Calculated properties

* a-InGaZnO4 (6.9 OH/nm²), band of the O-H stretch of hydrogen-bonded OH bonded to Ga and In (the lower in wavenumber of 2 such; one mode per cell) at the reacting site before the step O-SiH2(NEt2)* + H2O → O-SiH2(OH)* + HNEt2 (earlier: SiH2(NEt2)2 binds at O-H and loses NEt2 as HNEt2), cell area 1.2 nm²: r2SCAN+rVV10 (remark: one small patch, and a learned potential made the glass) average bond length for the stretching mode 0.989 Å, Cartesian harmonic force constant k coupling the two atoms along their bond 37.3 eV/Å², H···N hydrogen bond distance 1.96 Å